Task: estimate the r2SCAN result for a Ga atom (bonded to 4 O; 3.23 Å from the defect) at interstitial H (charge +1; as a hydroxyl; nearest metals Zn at 2.5 Å, Ga at 2.5 Å, Ga at 2.6 Å, Zn at 2.6 Å and Ga at 2.7 Å) in amorphous indium gallium zinc oxide with an atomic ratio of In:Ga:Zn = 1:4:1 (remark: such values missed their lab check; a learned potential made the glass; the sign means little, as η is near 1).
Answer: quadrupole interaction constant C_Q of the ⁷¹Ga nucleus 8.4 MHz and quadrupolar asymmetry 0.95

Task: estimate the HSE06 result for substitutional In next to substitutional S in Ge (germanium) (at the measured lattice, charge 0, spin 1/2, about C3v symmetry, nucleus: In with 3 Ge at 2.56 Å and 1 S at 2.65 Å, part of the defect, 4.03 Å from the atom with the most spin) (remark: the cell is far too small for this state; sensitive to the k-mesh; rough, as it's sensitive to the k-mesh; the isotropic part lacks core polarization).
Answer: smallest-magnitude principal component of the indium-115 hyperfine interaction 22.0 MHz, A(¹¹⁵In) principal value (second largest in magnitude) 22.0 MHz and principal ¹¹⁵In hyperfine coupling constant of largest magnitude 27.6 MHz

Task: estimate the HISS result for a C DB backed by three Si atoms near the interface of SiO2 with the polar faces of 4H-SiC, interface model 4 (0.7 Å into the 4H-SiC from interface 2, the C face, (000-1), of 4H-SiC against SiO2, total charge 0, reaction: C• + H2 → C-H + H) (remark: one path at one site in one model; the same calculation in HSE06 missed its lab check).
Answer: Ea (forward) 0.49 eV, activation energy of the reverse reaction 0.44 eV and reaction energy, ΔE 0.05 eV

Q: What does r²SCAN + harmonic transition-state theory give for N hopping between interstitial positions in Os (osmium) [No. 194] (parallel to [001] (fastest direction), N2 pressure of 1 bar, dilute-solution approximation, ignoring compound precipitation) (remark: this method missed its lab check on diffusivities; reaching this path from the most stable site may cost more)?
A: The log10 permeability in atoms/(m·s) at 100 °C is -42.8, the log10 permeability in atoms/(m·s) at 400 °C is -15.8 and the log10 permeability in atoms/(m·s) at 800 °C is -3.2.

Task: estimate the r²SCAN ΔSCF on r²SCAN+rVV10 geometries result for a C atom (in C2H5; bonded to 2 H and C, and to Al of the surface) of reacted ZnEt2 (split into C2H5Zn (on O) and C2H5 (on Al)) on bare amorphous Al2O3 (coverage 0.90 per nm²) (remark: its lab check passed, but had no case like this; one small patch, and a learned potential made the glass; other products may be lower).
Answer: EB(C 1s) (adsorbate-free surface E_vac = 0, calibrated to one experimental line) 288.95 eV

Q: What does rev-vdW-DF2 give for the *Al(CH3CH(CH2)CH3)3 + *RuCl2(CO)3 → *Al(CH3CH(CH2)CH3)3Cl + *RuCl(CO)3 step over the Al–Ru-terminated RuAl (110) facet (remark: this method missed its lab check; close to its periodic image, so may depend on the cell's size; a much lower path may exist; only an estimate, as no saddle converged)?
A: The activation barrier with respect to the separately adsorbed reactants is 3.36 eV.

Task: estimate the DD-r²SCAN result for P replacing Si next to P replacing Si in α-quartz silicon dioxide [No. 154] (overall spin moment 1 μB when the defect charge is -1, 0 μB when it is -2, metastable arrangement when it is -2) (remark: one charge is never the lowest (negative U); it has rearranged away from the named sites; one vibration describes it poorly; such values missed their lab check).
Answer: Huang-Rhys parameter for charge state -1, from the relaxed geometry of charge state -2 99, effective vibrational energy ħΩ of the charge -1 state along the -1/-2 configuration coordinate 22 meV, Huang-Rhys parameter for charge state -2, from the relaxed geometry of charge state -1 90, effective vibrational energy ħΩ of the charge -2 state along the -1/-2 configuration coordinate 29 meV and 0 K emission peak width (FWHM) for capture of a VBM hole by the -2 charge state 0.55 eV

Task: estimate the HISS result for S on O's site in β-Ga2O3 [C2/m] (on the O site with 3 Ga neighbours at a mean 1.91 Å, net spin 1 μB at charge +3 and 0 μB at charge +2) (remark: one charge is never the lowest (negative U); such barriers missed their lab check, and real ones can be far lower).
Answer: classical electron trapping barrier from configuration-coordinate potential energy curves, defect charge +3 before capture 1.71 eV and ΔEb for e⁻ capture (Marcus), initial charge state +3 1.80 eV

Q: What does ωB97M-V//ωB97X-D3(BJ) give for the gas-phase oxidative addition Ir(hfac)(CO)2 + CH3CH2I → Ir(C2H5)(hfac)I(CO)2, hfac = 1,1,1,5,5,5-hexafluoropentane-2,4-dionate (hfac: hexafluoroacetylacetonate) (remark: this method missed its lab check on transition metals' reaction enthalpies; the path may end in a higher isomer of the product)?
A: The enthalpy change of the reaction at 298 K is -67.8 kJ mol⁻¹, the ΔrG(100 °C, 1 bar) is 4.2 kJ mol⁻¹, the ΔrG(200 °C, 1 bar) is 24.4 kJ mol⁻¹, the ΔrG(300 °C, 1 bar) is 44.5 kJ mol⁻¹ and the ΔrG(400 °C, 1 bar) is 64.5 kJ mol⁻¹.

Task: estimate the PBEsol on HSE06 geometries result for O on P's site next to Te on P's site in zinc-blende GaP [F-43m] (charge +1, spin 1/2, about C1 symmetry, nucleus: P with 4 Ga at 2.34 to 2.36 Å, 2.36 Å from the atom with the most spin) (remark: this charge is never the stable one).
Answer: spin density integrated over the atom's Voronoi cell 0.046 electrons

Q: What does PBEsol give for the (597) face of NiSi2 (nickel disilicide) (CaF₂ structure, non-reconstructed, cut off-axis from (111), complete Si–Ni–Si sandwich atop each terrace, step-edge termination with the next-to-lowest PBEsol energy midway between the Si-rich and Ni-rich limits, fewest neighbors on Si (5), 1 more Si per edge repeat than bulk and terraces account for) (remark: not checked against measurements)?
A: The γ_surf (chemical potentials midway between the pure elements' limits) is 1.40 J m-2.

Q: What does ωB97M-V//r²SCAN+rVV10 give for SF4 adsorbed on bare monoclinic ZrO2(-111) (coverage 0.75 per nm², intact) (remark: not checked against measurements; at best metastable, as a reacted form is lower in r2SCAN+rVV10)?
A: The E_ads (negative for stable adsorption) is -0.82 eV.

Task: estimate the HSEsol result for Al on Si's site next to interstitial H in Si2N2O [Cmc21] (in its lowest form at each charge) (remark: the supercell may bias an open shell's anisotropy; not checked against measurements).
Answer: rate of change of the formation energy with equibiaxial tensile strain in (001), charge +1, Fermi level at the top of the valence band -16 meV/% and slope of defect formation energy vs. tensile strain, uniaxial stress along [100], charge +1, Fermi level at the valence band edge -7 meV/%

Q: What does PBEsol give for polar orthorhombic (Pca21) Hf0.5Zr0.5O2 with Tm on 12.5% of the cation sites and compensating vacancies on 3.12% of the O sites (stress-free, one quasi-random Hf14Zr14Tm4O62 cell, single domain, axis 1 the long one and 3 along the polarization as counted from fluorite) (remark: not checked against measurements)?
A: The C44 is 69 GPa, the C55 is 59 GPa and the C66 is 94 GPa.

Q: What does optB88-vdW//rev-vdW-DF2 give for the reaction Co(CH2CHCH2)(CO)3(g) + 2 SiH3N(CH3)2(g) → CoSi2(s) + CH3CHCH2(g) + 2 CH3NCH2(g) + 3 CO(g) + 7/2 H2(g) (remark: this method missed its lab check, putting depositions too far uphill)?
A: The electronic energy change of the reaction, ΔE is 3.43 eV, the Gibbs free energy change at 200 °C for gaseous reactants and products each at 1 bar is -1.18 eV, the Gibbs free energy change at 300 °C for gaseous reactants and products each at 1 bar is -2.03 eV and the Gibbs free energy change at 400 °C for gaseous reactants and products each at 1 bar is -2.87 eV.

Task: estimate the r²SCAN+rVV10 result for the band of the umbrella of CH3 bonded to Al and Mo (one mode per cell) at the reacting site after the step AlMe3 → AlMe2* + Me* on pristine Mo(110) slab (in-plane cell area of 1.1 nm²) (remark: not checked against measurements; the product may have lower forms).
Answer: infrared intensity per cell for polarization perpendicular to the surface 0.0 km/mol